Simulation summary

According to r2SCAN, the Σ9 (114)[1-10] symmetric tilt grain boundary in bcc Ta (remark: may include another fault beside the boundary; may depend on the cell's size) has a minimum Ta–Ta separation of 2.65 angstrom.